an antiparallel bilayer of SnSe2 midway between AbC AcB and AbC BaC stacking (sites lettered from the bottom, anions in capitals, doped by two symmetric gates, carriers at 300 K, atoms held fixed) was studied in rev-vdW-DF2 with spin-orbit coupling (remark: not checked against measurements), where its electronic free energy relative to AbC AcB stacking with 3×10¹³ electrons per cm² equals 21.67 meV per unit cell. Within rev-vdW-DF2, an antiparallel bilayer of PtSe2 midway between AbC AcB and AbC BaC stacking (sites lettered from the bottom, anions in capitals, doped by two symmetric gates, carriers at 300 K, atoms held fixed) (remark: not checked against measurements) is found to have an electronic free energy relative to AbC AcB stacking with 3×10¹³ electrons per cm² of 29.37 meV per unit cell.